Calculated properties

We ran r²SCAN on r²SCAN+rVV10 geometries on V_O at the 180° (010) domain wall in orthorhombic Pca2_1 HfO2 (with the tetragonal pattern reversed and the polar layers in register, which is locally Pbca, at -2% biaxial strain across the polar axis, charge 0, defect at (0.25, 0.75, 0.25) of the non-polar parent's cell, 3-fold O site, one defect per 52 Å² of wall, wall moving with oxygen crossing the cation plane) (remark: not checked against measurements) and found that its migration barrier for the domain-wall step through the defect, easier direction is 0.642 eV, its E_b (wall step through the defect, harder direction) is 0.718 eV, its overall energy barrier for the domain wall to pass the defect, easier direction is 0.826 eV, its E_a for domain-wall motion past the defect (overall, hard direction) is 0.844 eV and its total barrier to moving the same area of domain wall with no defect present is 0.758 eV.